Computed values

Task: estimate the PBE+D3 result for the (10-10) face of layered hexagonal aluminum nitride (11.5 Å thick film) (remark: doubtful: it includes the strain energy of another functional's geometry).
Answer: surface energy per unit area 2.2 J/m²

Q: What does DFT-PBE give for the (010) surface of InGaAl2N4 (Cm) (8.1 Å film)?
A: The EA is 4.1 eV.

Task: estimate the PBE+D3(BJ) result for In3P2As (I-4m2, tetragonal) (remark: doubtful: it includes the strain energy of another functional's geometry).
Answer: ΔEf -0.2 eV/atom

Task: estimate the MACE-MPA-0 (machine-learned potential) result for a V_Ti× center in TiTaSi4 (Amm2, orthorhombic) (30 atoms per supercell, pure elements as reference).
Answer: E_f 3.1 eV

Q: What does DFT-r2SCAN give for Nb substituting for Ti in GeTiO4 (P-421m) (1 in 4)?
A: The M_tot per cell is 0.993 μ_B and the highest spin moment of any atom is 0.483 μ_B.

Task: estimate the DFT (LDA) result for the (100) face of CoNiSi4 (Pmmn, orthorhombic) (5.6 Å thick film).
Answer: near-Fermi-level density of states (DOS, window half-width ≈ 0.2 eV) 0.499 states/eV per atom

Q: What does DFT-PBEsol give for Ag3InBi2O6 (C2/m, monoclinic)?
A: The mass per unit volume is 7.811 g/cm³, the avg. NN distance rNN is 2.111 angstrom, the length of lattice vector a is 6.084 angstrom, the unit-cell edge length b is 10.59 angstrom, the cell parameter along the c axis is 6.614 angstrom and the conventional-cell β is 108.1 deg.

Q: What does rSCAN give for the (11-20) face of α-lithium metaaluminate (R-3m, rhombohedral) (8.4 Å thick film)?
A: The ionization potential (IP) is 6.2 eV.

Q: What does HSE06@PBE give for a V_H× center (site 2 of 2) in a sheet of CaH4CdO4 (supercell size: 20 atoms) (remark: doubtful)?
A: The calculated largest gap near EF is 2.305 eV.

Q: What does DFT-PBEsol give for LaLu2YO6 (Pm, monoclinic)?
A: The calculated band gap is 3.5 eV.

Task: estimate the DFT-PBEsol result for a Si_Ga center in a sheet of GaAlTe2 (biaxial ε∥ = -0.8%, doping level 1 in 9) (remark: doubtful).
Answer: WF 3.8 eV

Task: estimate the GLLB-SC result for arsenic(III) selenide (As2Se3) (C2/m, monoclinic).
Answer: harmonic mean of the directional hole effective masses 0.283 m_0

Q: What does PBE+D3 give for the (11-20) face of InGaPAs (P3m1, trigonal) (8.3 Å thick film) (remark: doubtful: it includes the strain energy of another functional's geometry)?
A: The surface energy per unit area is 0.7 J/m².

Task: estimate the optB88-vdW result for a two-dimensional crystal of Ti2Te2P (R-3m, rhombohedral) (number of layers: 3).
Answer: energy of cleavage 0.4 J/m²

Q: What does MACE-MPA-0+D3(BJ) (machine-learned potential) give for the (11-20) face of AlYO3 (P3m1, trigonal) (5.0 Å thick film)?
A: The surface energy per unit area is 0.6 J/m².

Q: What does optB88-vdW give for a two-dimensional crystal of FeTaSe4 (Cm, monoclinic) (number of layers: 2) (remark: doubtful)?
A: The WF is 5.1 eV.